formula  system  method  remark  result
W substitution for Si at the Si-terminated CoSi₂(111) ∥ bilayer graphene CSL interface  substituting for Si 4.6 Å from the interface plane, one solute atom per 1.10 nm², matched at 3:7 surface cells, rotated by 10.9°, graphene strained by 0.1% and 0.1%  r2SCAN+rVV10  not checked against measurements; an idealized interface, with no sites tried inside the graphene  segregation energy relative to a substitutional site in bulk CoSi₂ (negative = favorable segregation) -0.25 eV
magnesium oxide (MgO)  rhenium atom occupying a magnesium lattice site, in the q = -1 charge state  HSE06  -  onsite force constant Φii of the rhenium atom along any direction 24.6 eV/Å²